DFT results

With PBEsol, we obtain for a two-dimensional (2D) nanosheet of Hf4SeS3Te4 (remark: doubtful: it includes the strain energy of another functional's geometry) a mixing energy relative to isostructural HfSeTe and HfSTe sheets of -0.086 meV atom⁻¹. Calculations on a sheet of Hf4Se3STe4 with PET-OMAD-S (machine-learned potential) (remark: doubtful: the cell and its end members may not have kept one structure) yield a mixing energy relative to isostructural HfSeTe and HfSTe sheets of -0.743 meV atom⁻¹.